Calculated properties

Fe5Ga2Si(100) in I4/mmm, #139 / r2SCAN meta-GGA / work function: 4.56 eV
HfSi2V(100) in Pbam, #55 / r2SCAN meta-GGA / work function: 3.94 eV
In2LiPd(210) in Fm-3m, #225 / r²SCAN+rVV10 / work function: 3.69 eV
B2C4Hf3Sc2(010) in Cmcm, #63 / r2SCAN meta-GGA / work function: 2.40 eV